DFT results

Within PBE+D3, BaMnO3 (#186) is found to have a clamped-ion dielectric permittivity ε(∞) of 5.80.

Within PBEsol, zinc blende AlSb (on the r2SCAN+rVV10 structure) (remark: on the structure from r²SCAN+rVV10) is found to have a clamped-ion dielectric permittivity ε(∞) of 11.9. Experiment gives AlSb (F-43m) an electronic permittivity of 10.2 (cubic).

orthorhombic BaSi2O5 was studied in BLYP, where its clamped-ion dielectric permittivity ε(∞) equals 2.65.

Within r2SCAN, hambergite (Be2(BO3)(OH)) (on the r2SCAN+rVV10 structure) is found to have a clamped-ion dielectric permittivity ε(∞) of 2.56.

Within RPBE, Na2SO4-V is found to have a clamped-ion dielectric permittivity ε(∞) of 2.17.

Be2SiO4 (#148) was studied in HSE06+D3, where its clamped-ion dielectric permittivity ε(∞) equals 2.71.

Within r2SCAN+rVV10 with independent particles and r2SCAN+rVV10's gap, triclinic TlSbS2 (on the r2SCAN+rVV10 structure) is found to have a clamped-ion dielectric permittivity ε(∞) of 10.1. As measured, it has an electronic permittivity of 10.732 (300 K, refractive index dispersion).

Within PBEsol, wurtzite AlN is found to have a clamped-ion dielectric permittivity ε(∞) of 4.57. As measured, it has an electronic permittivity of 4.6.

Li2MoO4 (#148) was studied in r2SCAN, where its clamped-ion dielectric permittivity ε(∞) equals 2.78.

Within HSE06, BaNiF4 (#36) (on the r2SCAN+D3 structure) (remark: on the structure from r²SCAN+D3) is found to have a clamped-ion dielectric permittivity ε(∞) of 2.41.

Within HSE06, Ba2EuSbO6 (#225) (on the r2SCAN+D4 structure) (remark: on the structure from r²SCAN+D4) is found to have a clamped-ion dielectric permittivity ε(∞) of 3.88.

Within BLYP, rock salt MgS (#225) is found to have a clamped-ion dielectric permittivity ε(∞) of 5.22. Measurements on it find an electronic permittivity of 5.1 (rock salt).

Within PBEsol, BaGa2Ge2O8 (#14) is found to have a clamped-ion dielectric permittivity ε(∞) of 3.11.

ZrSe3 (#11) (on the r2SCAN+rVV10 structure) was studied in PBEsol (remark: on the structure from r²SCAN+rVV10), where its clamped-ion dielectric permittivity ε(∞) equals 11.2.

Within LDA, MgNb2O6 (Pbcn) is found to have a clamped-ion dielectric permittivity ε(∞) of 4.98.

Ba2YbTaO6 (#225) was studied in PBE0, where its clamped-ion dielectric permittivity ε(∞) equals 4.09.